DFT results

Task: estimate the r2SCAN+rVV10 result for a top Hf atom (originally bonded to 4 O and 3 Cl) carrying 2 CNCH3 on chlorinated monoclinic HfO2(-111), with 9.2 Cl per nm² (1.31 nm² cell) (remark: a state may be metastable; includes the strain of a crowded layer).
Answer: Hf Bader charge 2.53 e, total Bader charge of the ligands 0.18 e, displacement of the Hf atom toward the vacuum 2.66 Å, shortest bond distance from the Hf atom to the surface 2.02 Å and number of bonds still linking the Hf atom to the surface 4

Task: estimate the r2SCAN+rVV10 result for a top Hf atom (originally bonded to 6 F) carrying 2 THF on (100)-oriented HfF$_{4}$ surface (1.52 nm² slab cell).
Answer: Hf Bader charge 2.92 e, total Bader charge of the ligands 0.23 e, displacement of the Hf atom toward the vacuum 0.18 Å, shortest bond distance from the Hf atom to the surface 2.06 Å and number of bonds still linking the Hf atom to the surface 5